Computed values

Within DFT (LDA), tetragonal IrMo$_{4}$Al$_{5}$ (P4/mmm) is found to have a density of states within about 0.2 eV of the Fermi level of 0.645 states/eV per atom. tetragonal YScSe (P4/nmm) (-1.6% biaxial strain parallel to (001)) was studied in DFT (LDA), where its density of states within about 0.2 eV of the Fermi level equals 0.811 states/eV per atom.